orthorhombic Ba2Zn4AlGaSn2 in Amm2 was studied in optB88-vdW (remark: doubtful: it includes the strain energy of another functional's geometry), where its formation energy referenced to the I4mm phases of BaZn2AlSn and BaZn2GaSn equals 0.598 meV atom⁻¹.